Simulation summary

Formula & Symmetry & System & Theory & Electron affinity χ [eV] \\
\hline
PbO2 (010) & No. 58 & 12.5 Å thick layer & LDA & 7.7 \\